monoclinic SnSrBaS₄ (space group P2₁/m, no. 11) was studied in hybrid DFT (HSE06), where its a equals 7.082 Å, its lattice parameter b equals 6.991 Å, its c lattice constant equals 8.561 Å, its density ρ equals 3.880 g/cc, its average nearest-neighbor distance equals 2.569 Å and its conventional unit cell angle β equals 107.6 deg.
Within SevenNet-0 (machine-learned potential), orthorhombic Al₃Ni₄Co (space group Cmmm, no. 65) is found to have a formation energy from the elements of -0.52 eV/atom.
Within PBEsol+D3(BJ), HgZn3Te4 (space group Cm) is found to have a CBM effective mass of 0.05 mₑ.
Within SevenNet-l3i5+D3(BJ) (machine-learned potential), the V_Zr⁰ defect in trigonal SnZr₂Hf₂Se₁₀ (space group P3̄m1, no. 164) (relative to the pure elements, supercell of 45 atoms) is found to have an energy of formation of 6.92 eV.
O substituting for N (site 1 of 2) in Hf2ZrN2 (space group R3m) (1 in 14) was studied in DFT (r2SCAN), where its ΔE_sub equals -1.52 eV.
Within DFT (r2SCAN), tetragonal Al₂Cu₂Co(110) (space group I4mm, no. 107) (8.4-Å-thick slab) is found to have an average nearest-neighbor distance of 2.478 Å, a height difference between the highest and lowest nuclei in the film of 6.447 Å and a shortest interatomic distance of 2.448 Å.
Within hybrid DFT (HSE06), rhombohedral AlGa₂Ni₄Y(112̄0) (space group R3̄m, no. 166) (10.0-Å-thick slab) is found to have a density of states within about 0.2 eV of the Fermi energy of 0.396 states/eV per atom.
orthorhombic MnBaN₃(100) (space group Cmcm, no. 63) (8.3-Å-thick slab) was studied in hybrid DFT (HSE06), where its electron work function equals 3.68 eV.
trigonal SnHf₂SSe₅ (space group P3m1, no. 156) was studied in HSE06+D3(BJ), where its computed largest energy gap near the Fermi level equals 1.132 eV and its computed E_gap (HOMO-LUMO) equals 1.132 eV.
The Si_As defect in hexagonal Ca₅As₃ (space group P6₃/mcm, no. 193) (dopant: Si, 8.33%) was studied in DFT-PBEsol, where its density of states within about 0.4 eV of the Fermi energy equals 0.269 states/eV per atom.
The Mg_In defect in orthorhombic InNi₂La (space group Pmma, no. 51) (substituted fraction x = 1/8) was studied in HISS, where its density of states within about 0.4 eV of the Fermi energy equals 0.382 states/eV per atom.
Within r2SCAN+rVV10, the V_Ga⁰ defect in rhombohedral Ga₂NiFe₄ (space group R3̄m, no. 166) (28-atom supercell) is found to have a density of states within about 0.4 eV of the Fermi energy of 0.661 states/eV per atom, a spin polarization ratio near the Fermi energy of -42.01 %, a net magnetic moment of the simulation cell (spin only) of 41.46 μB and a largest local magnetic moment (spin contribution) of 2.861 μB.